{"formula": "Ge2STe", "sg": "R3m", "case": "+1.5% biaxial strain in the (0001) plane, other dimensions held", "xc": "MACE-MPA-0 (machine-learned potential)", "remark": "without LO-TO splitting", "ω_max(Γ) [cm^-1]": 203}
{"formula": "Mg2AgAu3Zn10", "sg": "Cm", "xc": "r²SCAN", "ΔE_f [eV atom⁻¹]": -0.16}
{"formula": "Al2 N5 Sc2 Y1", "sg": "#160", "case": "(0001) plane strained biaxially by -2%", "xc": "r²SCAN", "perpendicular strain ε_⊥ along the (0001) normal [%]": 0.736}
{"formula": "F6 In1 Mn1 V1", "sg": "#149", "case": "uniaxial [11-20] strain of -2.4%", "xc": "rMS-RPBEl", "maximum site-projected spin moment [Bohr magnetons]": 4.614}